Calculated properties

compound & symmetry & case & method & density of states within about 0.4 eV of the Fermi level [states/eV per atom] & net spin moment of the cell [μB] & largest spin moment on one atom [μB] \\
\hline
S$_{4}$VW & P$\bar{6}$m2 & Sb$_\text{V}$, 1 in 4 & vdW-DF-C09 & 0.329 & 0.004 & 0.001 \\